Simulation summary

Q: What does r²SCAN+rVV10 give for PdBiSb in F-43m?
A: The wavelength of the reflectance dip is 620 nm and the reflectance at the dip minimum is 58 %.

Q: What does r²SCAN+U give for TaVF6 in R-3m?
A: The average QTAIM charge of Ta is 2.82 e, the average QTAIM charge of V is 1.70 e and the average QTAIM charge of F is -0.75 e.

Task: estimate the r²SCAN+rVV10 result for La6SnSb2Te3 in C2/m.
Answer: shear modulus 31.3 GPa, Young's modulus 79.4 GPa, Poisson coefficient 0.27, calculated density 6.32 g/cm^3, modulus of hydrostatic compression 56.9 GPa and universal anisotropy index A^U 2.0

Task: estimate the r²SCAN + spin-orbit coupling result for L21 Co2ZrSn.
Answer: cobalt orbital moment m_orb for S ∥ a 0.041 μ_B and zirconium orbital moment m_orb for S ∥ a -0.006 μ_B

Q: What does HSE06 give for Mo(SO4)2 in P-1?
A: The calculated E_gap is 1.93 eV.

Task: estimate the r²SCAN shifted to the HSE06 gap + spin-orbit coupling result for ordered Cs0.75K0.25I in Cmmm.
Answer: long-wavelength index of refraction 1.71, electronic part of the relative permittivity (εel) 2.91, RI at 589 nm 1.74, long-wavelength birefringence 0.002, Δn at 589 nm 0.002 and Abbe no. 26

Task: estimate the r2SCAN result for LaIr12B6 in R-3m.
Answer: K0 289 GPa

Q: What does r²SCAN+U give for Sr3Mn2GaO9 in P-3m1?
A: The L* (CIELAB colour) is 55, the a* is -4, the CIE b* is -1 and the CIELAB chroma C* is 4.